First-principles data

We ran r2SCAN on the Ag2AlY (110) surface (space group Fm-3m) (film thickness 11.9 Å) and found that its E_vac − E_F is 3.61 eV. We ran r2SCAN+D3(BJ)-ATM on the Rh2SrZn2 (100) surface (space group I4/mmm) (film thickness 6.4 Å) and found that its E_vac − E_F is 3.96 eV. We ran r2SCAN+rVV10 on a sheet of Ta3Te2 (space group I4/mmm) (thickness 1 layer) (remark: doubtful) and found that its E_vac − E_F is 3.75 eV. We ran PBEsol on the GaNiPtSc (11-20) surface (space group P-6m2) (film thickness 4.1 Å) and found that its E_vac − E_F is 4.42 eV. We ran r2SCAN on the AgCuO2 (001) surface (space group P2_1/c) (film thickness 9.6 Å) and found that its E_vac − E_F is 5.45 eV. We ran HSEsol on the N5Nb2Ti2Zr (110) surface (space group I4mm) (film thickness 4.4 Å) and found that its E_vac − E_F is 2.42 eV. We ran PBEsol on a chromium substitutional on vanadium (Cr_V) in a sheet of HfS6VZr (on 1 of 4 sublattice sites) and found that its E_vac − E_F is 5.95 eV. We ran SOGGA on the CuTa5W4 (110) surface (space group P4/mmm) (film thickness 9.1 Å) and found that its E_vac − E_F is 4.80 eV. We ran PBEsol+D3(BJ) on the AuBi2Sn (100) surface (space group Pmmn) (film thickness 7.8 Å) and found that its E_vac − E_F is 4.26 eV. When a (110) film of CuTaZn2 (slab thickness of about 8 Å) is calculated with WC, the E_vac − E_F is 3.92 eV. We ran PBEsol on neutral antisite manganese on the tellurium sublattice (Mn_Te) (next to 2 Mn and 1 Ti) in a sheet of MnTe6Ti2 (simulation box of 27 atoms) (remark: doubtful: a label or description may not fit the structure that was computed) and found that its E_vac − E_F is 4.66 eV. We ran HSE06 on a (10-11) film of Cr6Ta7 (thickness ~8 Å, W replacing the outermost Cr atoms) and found that its E_vac − E_F is 4.10 eV. When the (11-20) surface of YPt2Al (space group P63/mmc) (10.8 Å film) is calculated with GAM, the E_vac − E_F is 3.83 eV. When the Ni6Pt5V (001) surface (space group Immm) (film thickness 5.6 Å) is calculated with MGGAC (remark: doubtful), the E_vac − E_F is 5.02 eV. We ran r2SCAN+D3(BJ)-ATM on the Ca3In3Mg2 (010) surface (space group Immm) (film thickness 4.9 Å) and found that its E_vac − E_F is 2.57 eV. When the BaCuSe2 (001) surface (space group P4/nmm) (film thickness 9.4 Å) is calculated with PBEsol, the E_vac − E_F is 4.86 eV. We ran r2SCAN+SOC on a sheet of S3SeTaW (space group Cm) (3-layer-thick film) (remark: doubtful) and found that its E_vac − E_F is 5.97 eV. When the (101) surface of BaPd2Au4 (space group I4/mmm) (12.9 Å film) is calculated with BEEF-vdW, the E_vac − E_F is 5.00 eV. When the Ga6Hf10N (11-20) surface (space group P-31m) (film thickness 7.9 Å) is calculated with r2SCAN, the E_vac − E_F is 4.53 eV. We ran LDA on the ordered Zr0.5Ti0.5As (11-20) surface (space group P6_3mc) (film thickness 9.2 Å) and found that its E_vac − E_F is 4.17 eV. We ran HSE06 on the (100) surface of Sr2Fe2OSe2F2 (space group I4/mmm) (8.0 Å film) (remark: doubtful: the run may have ended in a false, metastable or unconverged electronic or spin state) and found that its E_vac − E_F is 3.54 eV. When the HfMg3Ni4 (110) surface (space group P4/mmm) (film thickness 4.3 Å) is calculated with HSE06, the E_vac − E_F is 3.62 eV. When the As2PdY (100) surface (space group P4/nmm) (film thickness 12.0 Å) is calculated with HSE12s, the E_vac − E_F is 4.14 eV. We ran r2SCAN on the (10-11) surface of Ta6Fe7 (space group R-3m) (12.3 Å film) and found that its E_vac − E_F is 4.17 eV.